Calculated properties

Within rev-vdW-DF2, Al(EtCp)Cl2 adsorbed on Al/Ir-terminated IrAl(110) is found to have a shortest bond from adsorbate Al to surface Ir of 2.45 Å, a shortest bond from adsorbate Al to surface Al of 2.67 Å, a shortest bond from adsorbate C to surface Ir of 2.21 Å, a shortest bond from adsorbate C to surface Al of 2.29 Å, a shortest bond from adsorbate Cl to surface Ir of 2.57 Å and a longest C-C bond length within the adsorbate of 1.53 Å.